borophosphosilicate glass (Si28B6P4O75, B:P:Si = 3:2:14), reaction B-O + H2O → B-OH + H-O of one molecule with one B-O bond, at one 1.37 Å bond picked for a low transition state, with the attacked B bonded to 3 O, and the leaving O to 1 B and 1 Si at an angle of 123° to the bond by r2SCAN on r2SCAN+rVV10 geometries (remark: the same calculation in r2SCAN+rVV10 missed its lab check on reaction energies; the glass is a bond-switching model; other bonds change too) → reaction energy (from the free gas and the empty glass, negative if favourable) -0.21 eV
bare rutile SnO2(110), ordered monolayer of the phosphonic acid C18H39O3P (R-PO(OH)2 → RPO3H* + H*, R = octadecyl, H* on a surface anion), 2.33 molecules per nm², 1 per cell by optB88-vdW on rev-vdW-DF2 geometries (remark: this kind of calculation missed its lab check; sensitive to the slab's thickness; such changes were mostly too negative; protons moved, so the layer isn't quite the equation's product) → change in work function on coating (the step in the vacuum level, with no band bending) -1.21 eV